[LDA on r2SCAN+rVV10 geometries] m-HfO₂ (010) slab in vacuum (P21/c, 6 cation layers), surface loading of 1 HCl for every 26 Å² of each face (remark: not checked against measurements): surface energy γ (mean of both faces, relative to the crystal and free HCl at 0 K) = 0.72 J/m², relative energy ΔE taking the bulk m-phase (P21/c) and isolated HCl at 0 K as zero = 197.8 meV per cation, E_ads per HCl on the clean slab (negative if exothermic) = -1.663 eV
[r2SCAN+rVV10] m-Hf₀.₅Zr₀.₅O₂ (-101) slab in vacuum (P21/c, 8 cation layers), alternating Hf and Zr planes, 1 O per surface per 35 Å² cell replaced by 2 Cl each (remark: not checked against measurements): surface energy γ (mean of both faces, relative to the crystal and free HCl and H2O at 0 K) = 0.70 J/m², excess energy over the bulk monoclinic (P21/c) polymorph and free HCl and H₂O molecules at 0 K = 190.5 meV per cation, reaction energy relative to the bare film per O replaced by 2 Cl, consuming HCl and releasing H₂O (negative if favorable) = -2.251 eV, abs. face-to-face vacuum-level offset = 0.00 eV, change in ionization potential relative to the bare film (from the bulk VBM, averaged over both surfaces) = 2.29 eV
[LDA on r2SCAN+rVV10 geometries] substrate-free ZrO₂ film 6 cation layers thick, cut parallel to the (010) plane of the antipolar Pbca crystal, Miller indices referred to a 10.1 × 5.3 × 5.1 Å cell, under -1.5% biaxial strain, clean surfaces (remark: not checked against measurements): surface energy γ (mean of both faces, relative to the equally strained crystal) = 1.96 J/m², E_rel (ref. bulk m-phase, P21/c, at zero strain) = 526.7 meV per cation, bulk energy change from the unstrained monoclinic (P21/c) phase to the parent crystal at the slab's strain = 21.7 meV per cation, abs. face-to-face vacuum-level offset = 0.00 eV